Computed values

Task: estimate the rev-vdW-DF2 result for atomic F on the N-terminated ε-TaN(10-11) surface (the most weakly bound atom of an adsorbed layer of 4.8 F atoms/nm² (4 per cell), with the others left on the surface, most stable site).
Answer: lowest of the three F normal-mode frequencies in a rigid host 191 cm⁻¹, F local vibrational mode (LVM) frequency, middle of three, host frozen 363 cm⁻¹ and wavenumber ν̃ of the highest of three localised fluorine vibrations in a static lattice 432 cm⁻¹